First-principles data

B4P2AsSb (P3m1, no. 156)
functional: r²SCAN
bulk modulus K: 141 GPa

Sn3Ba4O10 (I4/mmm, no. 139)
functional: SevenNet-0 (machine-learned potential)
remark: without LO-TO splitting
highest-frequency Γ mode without LO–TO splitting: 615 cm⁻¹

Ag4SiGeS6 (P1), -1% uniaxial strain along [100]
functional: GGA-PBEsol
hole effective mass m_h* harmonically averaged over directions: 0.512 m_0
E(ε) − E(0): 0.372 meV/atom
uniaxial stress σ (positive in tension): -0.533 GPa

AlCuBe2Te4 (I-42m, no. 121)
functional: MS2
conduction-band effective mass: 0.39 m_0

ZrMnGaC (P-6m2), on the lattice of TiMnGaC
functional: GGA-PBEsol
calculated bandgap: 0.00 eV

Al3CoPt2Hf3 (P-62m, no. 189)
functional: GGA-PBEsol
remark: without LO-TO splitting
highest-frequency Γ mode without LO–TO splitting: 318 cm⁻¹

Al4IrRh3 (P4/mmm, no. 123), at 10 gigapascals
functional: HSE12s
density of states N(E) averaged over approximately E_F ± 0.2 eV: 0.152 states/eV per atom

TaTi5 (P-62m, no. 189)
functional: r²SCAN+SOC
density of states N(E) averaged over approximately E_F ± 0.2 eV: 1.337 states/eV per atom